crystal	method	remark	calculated Tauc gap [eV]	refractive index at 633 nm
B28Ca15.1O57 glass	r2SCAN with HSE06's shift	a learned potential made the glass	6.893	1.622
Al20.6Si16.2O63.2 glass	r2SCAN with HSE06's shift	a learned potential made the glass	6.213	1.596
amorphous Al56Hf34Ti10 oxide	r2SCAN with HSE06's shift	a learned potential made the glass	4.461	1.936
amorphous Al51Hf49 oxynitride with 24% N	r2SCAN with HSE06's shift	a learned potential made the glass	4.120	2.069